Calculations on the loss of one H atom from adsorbed CH2CHO to the Mo(110) surface, leaving CH2CO* and H* with rev-vdW-DF2 (remark: not checked against measurements) yield a Δ_rE for separately adsorbed species of -0.27 eV.
With rev-vdW-DF2, we obtain for the loss of one F atom from adsorbed PF2 to the Ru(0001) surface, leaving PF* and F* (remark: not checked against measurements) a Δ_rE for separately adsorbed species of -0.20 eV.